Computed values

crystal	symmetry	case	functional	remark	theoretical minimum vertical band gap [eV]	measured
tetragonal PbTiO2S	P4/mmm	-	HSE06	-	0.779	-
cubic Si7Ge	P-43m	-	GW (G0W0@PBE)	-	0.914	-
rhombohedral ScIn3O6	R3	(0001) biaxial strain, ε = +1.6%	PBE	-	2.044	-
zinc-blende GaAs	F-43m	at 4 GPa	HSE06@PBE	-	1.355	GaAs (zincblende, F-43m) at ambient pressure: band gap 1.43 eV
cubic In4AsN3	P-43m	-	r2SCANh	doubtful: the k-mesh, or the interpolation on it, may be too coarse	0.243	-
trigonal SiGe	P3m1	at 1 GPa	GFN1-xTB (tight binding)	doubtful: the gap is so narrow that the bands may be crossed or inverted	0.283	-
nitratine (nitrate of soda)	-	uniaxial strain ∥ [11-20]: +1%	r2SCAN	-	3.841	-
tetragonal Rb6BiAs	P4/mmm	at 4.5 GPa	PBE+D3	-	0.893	-
monoclinic HfSSe	P2/m	(100) biaxial strain, ε = +3%	B3LYP	-	1.987	-
cubic RbAlO2 (rubidium aluminate)	Fd-3m	-	HSE06@PBE	-	4.961	-
rhombohedral SnSiP2	R3m	-	GLLB-SC	-	1.870	-
trigonal W2Mo2Se3Te5	P3m1	(0001) biaxial strain, ε = -0.8%	optB88-vdW	doubtful: the gap is so narrow that the bands may be crossed or inverted	0.075	-